Within transition-state theory on r2SCAN+rVV10, the reaction Y-O + H2O → Y-OH + H-O of one molecule with one Y-O bond in Y$_2$O$_3$ (amorphous) (at one 2.27 Å bond picked for a low product and as typical, with the attacked Y bonded to 7 O, and the leaving O to 4 Y at angles of 93°, 123° and 133° to the bond) (remark: not checked against measurements; a learned potential made the glass; other bonds change too; the attacked bond doesn't fully break; no tunnelling or back reaction) is found to have a common logarithm of the preexponential factor A in s⁻¹ (T = 25 °C, zero-point contribution included) of 13.7, a common logarithm of the preexponential factor A in s⁻¹ (T = 400 °C, zero-point contribution included) of 13.4 and a common logarithm of the preexponential factor A in s⁻¹ (T = 900 °C, zero-point contribution included) of 13.4.

Within transition-state theory on r2SCAN+rVV10, the reaction Si-O + H2O → Si-OH + H-O of one molecule with one Si-O bond in OSG network (SiCOH) of composition Si$_{30}$C$_{10}$O$_{55}$H$_{30}$ with a third as many CH3 groups as silicon atoms (at one 1.64 Å bond picked for a low transition state, with the attacked Si bonded to 3 O and 1 C, and the leaving O to 2 Si at an angle of 124° to the bond) (remark: not checked against measurements; the glass is a bond-switching model; no tunnelling or back reaction) is found to have a common logarithm of the preexponential factor A in s⁻¹ (T = 900 °C, zero-point contribution included) of 11.6.